DFT results

| formula | symmetry | system | theory | remark | result |
|---|---|---|---|---|---|
| Ga6AlP6As | #160 | silicon atom occupying a gallium lattice site (Si_Ga) (site 3 of 6), 1 of 18 replaced | r2SCAN+D4+SOC | - | calculated largest eigenvalue gap in the neighborhood of the Fermi level 1.335 eV; calculated highest occupied to lowest unoccupied eigenvalue gap 0.000 eV |
| Fe2IrCo2NiGa2 | #115 | - | PBEsol | - | average DOS within approximately ±0.4 eV of the Fermi level 0.692 states/eV per atom; spin polarization around the Fermi energy -44.48 %; largest on-site spin moment 2.808 Bohr magnetons |
| Ba2Ti2Fe2As4O | #69 | phosphorus atom occupying an arsenic lattice site (P_As) (next to 4 Ti), 1 of 12 replaced | r2SCAN | - | substitutional energy -0.10 eV |
| lithium zirconium oxide (Li2ZrO3) | #65 | (100) surface plane, 10.5-Å-thick slab | HSE06 | - | EA 1.74 eV |
| Zr2MoGe2(100) | #127 | 13.6-Å-thick slab | HSE06 | - | calculated band gap 0.00 eV |
| SrZn | Pnma | (001) surface, 6.2 Å film | PBEsol | doubtful | average DOS within approximately ±0.2 eV of the Fermi level 0.724 states/eV per atom |
| CdHgAsBr | #51 | - | HISS+SOC | - | calculated band gap 2.20 eV |
| Sc6IrO12 | #148 | neutral iridium-on-scandium antisite (Ir_Sc), 38-atom supercell, referenced to the pure elements | r2SCAN | - | formation energy 8.46 eV |
| Ti6CuAl5 | #65 | - | LDA | - | average DOS within approximately ±0.4 eV of the Fermi level 0.933 states/eV per atom |
| Mg6ZnAl | #12 | gallium atom occupying a zinc lattice site (Ga_Zn), 1 of 4 replaced | SG4 | - | substitutional energy -0.25 eV |
| In6AlP6Sb | R3m | neutral Al-on-P antisite (site 5 of 6), 42-atom cell, from the pure elements | r2SCAN+rVV10 | doubtful: it includes the strain energy of another functional's geometry | formation energy 2.68 eV |
| Co2ZnSi | #123 | - | r2SCAN | - | ΔHf -0.27 eV atom⁻¹ |
| Fr3Sb | #139 | - | HSE06 | - | cell parameter a 9.470 angstrom; crystal density 6.185 g/cm³; average nearest-neighbor distance 4.101 angstrom; mean interatomic distance between antimony and its 8 nearest neighbouring atoms 4.101 angstrom |
| PdNi2Ag3In9 | #156 | zinc atom occupying a silver lattice site (Zn_Ag) (site 3 of 3), 1 of 9 replaced | r2SCAN | - | average DOS within approximately ±0.4 eV of the Fermi level 0.301 states/eV per atom |
| ScPdAg | #63 | - | r2SCAN | - | atomic volume 17.5 Å³/atom |
| BaRh2In(10-10) | #166 | 8.0-Å-thick slab | optB88-vdW | doubtful: it includes the strain energy of another functional's geometry | surface energy 1.26 J/m² |